Calculated properties

formula	space group	system	theory	remark	result
MoO2Br2 on Si-terminated Mo3Si(110) with 14.8 H atoms per nm² preadsorbed	-	lateral cell area: 1.35 nm²	rev-vdW-DF2	the layer rearranges into a higher form than its reference, and a lower one may exist	shortest bond from adsorbate Mo to surface Si 2.38 Å; shortest bond from adsorbate Mo to surface Mo 2.69 Å; shortest bond from adsorbate Br to surface Mo 2.88 Å; shortest bond from adsorbate O to surface Si 1.66 Å; shortest bond from adsorbate O to surface Mo 2.23 Å; longest Mo-Br bond length within the adsorbate 2.73 Å
cubic CoSi	P2_13	I at a vacancy trap on the Si sublattice, 7 Co and 6 Si around I, counting Si vacancy formation relative to pure Si, I supplied by HI with loss of H2	r2SCAN+rVV10 on rescaled r2SCAN geometries	not checked against measurements	solution energy (without zero-point energy) 6.26 eV; solution energy (with zero-point energy from r2SCAN) 6.29 eV
amorphous form of In2O3	-	In atom (bonded to 5 O at 2.02 to 2.38 Å), quenched sample no. 7, free of defects	HSE06 on r2SCAN geometries	such values missed their lab check, which had only other elements; a learned potential made the glass	quadrupole coupling C_Q of ¹¹⁵In 345 MHz
β-Si3N4	-	Ti substituting for Si paired with C substituting for Si, charge -1, spin 1/2, about Cs symmetry, nucleus: N with 2 Si at 1.67 to 1.68 Å and 1 Ti at 1.93 Å, 1.93 Å from the atom with the most spin, mean of 2 alike	HSE	-	net p spin on the atom (in its PAW sphere) -0.009 electrons
Ni(CO)4 on Si-terminated NiSi2(111) with 5.2 H atoms per nm² preadsorbed	-	lateral cell area: 1.15 nm²	r2SCAN+rVV10//rev-vdW-DF2	the same calculation in rev-vdW-DF2 missed its lab check on clean surfaces; an adsorbed state may be short-lived	adsorption energy (negative if bound) -0.41 eV; change in adsorption energy from the clean surface (positive if weaker) 0.02 eV
monoclinic HfO2	P2_1/c	Ta substituting for Hf paired with In substituting for Hf, charge +1, spin 1/2, about C1 symmetry, nucleus: Hf with 7 O at 2.03 to 2.20 Å, 2.14 Å from the atom with the most spin	PBEsol on HSE06 geometries	the isotropic part lacks core polarization	isotropic ¹⁷⁷Hf hyperfine coupling a -13.0 MHz; axial ¹⁷⁷Hf hyperfine coupling b (A∥ = a + 2b) -0.38 MHz
the reaction NiCp(NO)(g) + 11/2 O2(g) → Ni(s) + 5 CO2(g) + 3/2 H2(g) + NO(g) + H2O(g)	-	-	ωB97M(2) with measured sublimation enthalpies	the same calculation in ωB97M-V missed its lab check	reaction enthalpy at 298 K -22.63 eV
the reaction CH3CH2CH3* → CH3CH2CH2* + H* on Si/Ti-terminated Ti5Si3(0001)	-	-	r2SCAN+rVV10//rev-vdW-DF2	the same calculation in rev-vdW-DF2 missed its lab check; run without spin, with rev-vdW-DF2's change with spin added; the program warned about an electronic state	activation barrier from the adsorbed reactant 0.36 eV; energy of the transition state relative to the gas-phase reactant -0.19 eV
entrance-channel complex of the gas-phase MoBr4 + H2O → MoH(OH)Br4 oxidative addition	-	total spin 1	ωB97M-V//ωB97X-D3(BJ)	not checked against measurements	enthalpy at 298 K relative to the separated reactants -60.1 kJ/mol
the reaction N2H4* → 2 NH2* on Ru(0001) precovered with 3.1 Me-amd per nm²	-	1.59 nm² cell, Me-amd: N,N'-dimethylacetamidinate	harmonic transition-state theory on rev-vdW-DF2	this method missed its lab check on clean surfaces' barriers	log10 of the forward rate constant in s⁻¹ (200 °C) 8.3; log10 of the forward rate constant in s⁻¹ (300 °C) 9.1; log10 of the forward rate constant in s⁻¹ (400 °C) 9.6; log10 of the backward rate constant in s⁻¹ (300 °C, per site at unit coverages) -9.7
vapor-phase ligand metathesis of SnCl2 with SiH(CH3)3 giving SnHCl and SiCl(CH3)3	-	-	ωB97M-V//ωB97X-D3(BJ)	not checked against measurements	reaction enthalpy at 298 K 30.7 kJ/mol; Gibbs energy of reaction at 100 °C and 1 bar 30.7 kJ/mol; Gibbs energy of reaction at 200 °C and 1 bar 30.5 kJ/mol; Gibbs energy of reaction at 300 °C and 1 bar 30.2 kJ/mol; Gibbs energy of reaction at 400 °C and 1 bar 29.9 kJ/mol
wurtzite AlN with In on 8.33% of the cation sites and Gd on 8.33% of the cation sites	-	stress-free, one quasi-random Al40In4Gd4N48 cell	r2SCAN+rVV10	-	volume per cation site 22.63 Å³; c/a ratio 1.596; mean internal parameter u 0.3828
α-quartz SiO2	-	K interstitial paired with C substituting for O, ground-state configuration in each charge state	DD-r2SCAN	not checked against measurements	transition level above valence band (+1/0) 5.49 eV
ZnTe	-	Sn substituting for Te, charge state -2, free-carrier scattering neglected	HSE06 (partly with r2SCAN force constants) + T-matrix and Boltzmann transport	the same calculation in r2SCAN missed its lab check on dopants that give free carriers; the defect's scattering is probably a little low; the change in the bonds probably reaches beyond the atoms calculated	lattice thermal conductivity at 300 K (1e17 defects/cm³) 17.9 W/(m K); lattice thermal conductivity at 300 K (1e18 defects/cm³) 17.9 W/(m K); lattice thermal conductivity at 300 K (1e19 defects/cm³) 17.2 W/(m K); lattice thermal conductivity at 300 K (1e20 defects/cm³) 13.2 W/(m K); lattice thermal conductivity at 300 K (1e21 defects/cm³) 5.99 W/(m K)
Si(110), with one H on each top Si atom, then modified (added H: 9.6 per nm²)	-	recoil ejection of SiH3 from the surface, kick along the outward normal to the group SiH3 as a whole, which has 1 Si-Si bond to the surface and whose Si lies 2.44 Å below the highest atom, 1.25 nm² cell at 0 K	r²SCAN	-	length of its Si-Si bond to the surface (before the kick) 2.34 Å; mean Si-H bond length within the group (before the kick) 1.49 Å; total Bader charge of the group (before the kick) -0.01 e
hydroxylated m-ZrO2(-111) slab with 4.5 bridge-bonded OH per nm² of surface	-	C atom (bonded to H, O and C, and to O of the surface) of intact adsorbed benzaldehyde, adsorbed at a surface density of 0.75 × 10¹⁴ per cm²	r2SCAN ΔSCF on r2SCAN+rVV10 geometries	not checked against measurements; a bond of the surface opens	core-level C 1s binding-energy shift (relative to C bonded to H, O and C in gaseous benzaldehyde) -0.46 eV; initial-state part of the C 1s shift (relative to C bonded to H, O and C in gaseous benzaldehyde) 0.82 eV; final-state (screening) part of the C 1s shift (relative to C bonded to H, O and C in gaseous benzaldehyde) -1.28 eV
reaction 2 NiCp(NO)(g) + 10 Al(CH3)2Cl(g) → Ni2Al3(s) + 2 AlCp(g) + 5 Al(CH3)Cl2(g) + 2 HCN(g) + 2 CO(g) + 5 H2(g) + 11 CH3(g)	-	-	CCSD(T) with measured sublimation enthalpies and rev-vdW-DF2's formation energy of the solid	-	reaction enthalpy at 298 K 18.73 eV
reaction Mo(N(CH3)2)4(g) + 4 NH3(g) → Mo(s) + 8 HCN(g) + 14 H2(g)	-	-	ωB97M(2) with measured sublimation enthalpies	the same calculation in ωB97M-V missed its lab check	reaction enthalpy at 298 K 12.18 eV
out-diffusion of H toward the Ni-terminated δ-Ni2Si(100) surface	-	axes b < a < c, the most weakly bound atom of an adsorbed layer of 9.6 H atoms/nm² (5 per cell), with the others left on the surface, from its most stable site 2.15 to 4.3 Å deep to that up to 2.15 Å deep	rev-vdW-DF2	not checked against measurements; not the effective barrier, as the route passes a lower minimum that would trap the atom	energy of the saddle point relative to the starting site (without zero-point energy) 0.37 eV
α-Ga2O3	R-3c	B on Ga's site, charge +4, B relaxed off the site	r2SCAN + T-matrix	not checked against measurements; the defect's scattering is probably a little low; a charged defect's resonance can depend on the cell's size; rough, as an atom is too loosely held to be harmonic	lowest resonant phonon-scattering frequency (sharp or broad, from the scattering phase shifts) 1.4 THz
oxygen vacancy in amorphous indium–tin oxide (In:Sn atomic ratio 9:1)	-	site-averaged	HSE06 (relaxed in HSE06) + transition-state theory with r2SCAN prefactors	a learned potential made the glass; not checked against measurements; leaves out hops that are too fast for the theory, which lowers the mean	log10 of the lowest-barrier hop's rate per second (charge +2, the vacancy moves, at 100 °C) 5.0; log10 of the lowest-barrier hop's rate per second (charge +2, the vacancy moves, at 250 °C) 7.3; log10 of the lowest-barrier hop's rate per second (charge +2, the vacancy moves, at 400 °C) 8.6
interstitial H in amorphous In-Mg oxide (In:Mg = 5:1)	-	Fermi level at the conduction band minimum, against ½H2	r²SCAN	a learned potential made the glass; not checked against measurements	standard deviation over samples of the formation energy at the most stable site (charge +1) 0.21 eV; standard deviation over samples of the formation energy at the most stable site (charge -1, counting only the hydride at -1) 0.17 eV
InP	-	H interstitial paired with S substituting for P, charge 0, C3v symmetry, local vibrational mode: the highest of 4 found about its light atoms, mainly a stretch of In-H	r²SCAN	the structure may be metastable in r2SCAN	share of the mode's kinetic energy (on the defect's H) 0.99; angle of the motion from a ⟨111⟩ direction (for the defect's H) 0 degrees
shorted metal-ferroelectric-metal structure of Pca2_1 ZrO2(001) with Mo(110) as top and bottom electrodes	-	8 cation planes thick, bcc Mo strained to fit the film, abrupt single-domain model, polarization counted from cubic fluorite, with 1/2 O added and 1/2 H added for each outermost cation at its top interface, polarized toward the top interface, at the interface that the polarization points away from	r2SCAN+rVV10	not checked against measurements	areal density of contacts from the film's O to the electrode's Mo 18.8 per nm²; shortest length of contacts from the film's O to the electrode's Mo 2.06 Å; mean length of contacts from the film's O to the electrode's Mo 2.18 Å; areal density of contacts from the film's Zr to the electrode's Mo 26.3 per nm²; shortest length of contacts from the film's Zr to the electrode's Mo 2.93 Å; mean length of contacts from the film's Zr to the electrode's Mo 3.41 Å